[r²SCAN] orthorhombic Hg₃STe₃Zn (space group Amm2): formation energy from the elements = -0.3 eV per atom
[PBEsol] orthorhombic Al₃As₅B₂ (space group Imm2), under biaxial strain of +3% in the (100) plane: strain energy Es = 22.02 meV atom⁻¹, mean biaxial stress (tension positive) = 6.002 GPa